[r²SCAN] zinc-blende ZnS (F-43m), P on S's site (remark: the spin is unsure): unpaired electrons (charge 0) = 1, unpaired electrons (charge -1) = 0.0
[r²SCAN] ordered Mg₀.₅Zn₀.₅O (#26), Si(O) center, ordered alloy, Wyckoff position 2a, neighbors: 2 Mg + 2 Zn, mean distance 1.98 Å (remark: the spin is unsure): unpaired electrons (charge +6) = 0.0, unpaired electrons (charge +4) = 0.0, unpaired electrons (charge +3) = 1, unpaired electrons (charge +2) = 0.0, local moment on the Si atom (charge +3, in its PAW sphere) = 0.15 μB
[r²SCAN] ordered In₀.₂₅Al₀.₇₅As (#215), Nb(Al) center, chemically ordered alloy (remark: the spin is unsure): unpaired electrons (charge +2) = 0.0, unpaired electrons (charge +1) = 1, unpaired electrons (charge 0) = 2, unpaired electrons (charge -1) = 3, local moment on the Nb atom (charge +1, in its PAW sphere) = 0.78 μB, local moment on the Nb atom (charge 0, in its PAW sphere) = 1.38 μB
[r²SCAN] B-Ta₂O₅, Fe(Ta) center: unpaired electrons (charge +1) = 4, unpaired electrons (charge 0) = 3, unpaired electrons (charge -1) = 4, unpaired electrons (charge -2) = 5, unpaired electrons (charge -3) = 4, local moment on the Fe atom (charge +1, in its PAW sphere) = 2.16 μB
[r²SCAN] diamond-cubic Ge (Fd-3m), Cu on Ge's site (remark: the spin is unsure): unpaired electrons (charge 0) = 1, local moment on the Cu atom (charge 0, in its PAW sphere) = 0.13 μB
[r²SCAN] ordered inverse spinel SnZn₂O₄ (#91), Be(Sn) center: unpaired electrons (charge +2) = 0.0, unpaired electrons (charge +1) = 1, unpaired electrons (charge 0) = 0.0, unpaired electrons (charge -1) = 1, unpaired electrons (charge -2) = 0.0
[r²SCAN+rVV10] rhombohedral Bi₂Te₃ (#166), Fe(Bi) center: unpaired electrons (charge 0) = 5, unpaired electrons (charge -1) = 4, local moment on the Fe atom (charge 0, in its PAW sphere) = 3.63 μB, local moment on the Fe atom (charge -1, in its PAW sphere) = 3.40 μB